K4NiPdS4 in No. 12 / HSE06 / calculated E_gap: 2.33 eV
C2HgN2 in No. 122 / MN12-SX / calculated E_gap: 6.43 eV
Pb4Hg4Se2Te3S3 in No. 6 / PBEsol / calculated E_gap: 0.00 eV
Rb2InBiI6 in Fm-3m / M06-2X / calculated E_gap: 2.73 eV